| Crystal | Space group | Method | Remark | Result |
|---|---|---|---|---|
| potassium lithium platinum oxide (K2Li2PtO4) | C2/m, No. 12 | MGGAC | doubtful | average electron effective mass 5.32 mₑ |
| ordered NaSe0.75S0.25 | P3m1, No. 156 | PET-OMat-S (machine-learned potential) | - | Hill-averaged shear modulus GH 11.56 GPa; Hill-averaged Young's modulus 29.72 GPa; highest zone-center phonon frequency of the computed cell 333.7 cm⁻¹; energy of mixing ΔE_mix (reference states: NaSe and NaS, both in space group P63/mmc) 7.287 meV per atom; VRH Poisson's ratio 0.285; longitudinal acoustic velocity (polycrystalline average) 3.597 km s⁻¹ |